formula; case; theory; remark; ΔEr with respect to the isolated gas molecule and the empty glass host (exothermic if < 0) [eV]
non-crystalline MgSiO₃; reaction Mg-O + NH3 → Mg-NH2 + H-O of one molecule with one Mg-O bond, at a representative 2.09 Å Mg–O bond, with the attacked Mg coordinated by 5 O, and the leaving O by 1 Si and 3 Mg at 91°, 95° and 104° to that bond; rev-vdW-DF2 on r²SCAN+rVV10 geometries; "the same calculation in r2SCAN+rVV10 missed its lab check on reaction energies; a learned potential made the glass; other bonds change too; the search is unsure in glasses with a metal"; 2.27